{"formula": "Zn6SiGe2O12", "sg": "P1, no. 1", "xc": "AM05+U", "remark": "doubtful: it includes the strain energy of another functional's geometry", "energy of mixing ΔE_mix (reference states: Zn2SiO4 and Zn2GeO4, both in space group R-3) [meV per atom]": 4.100}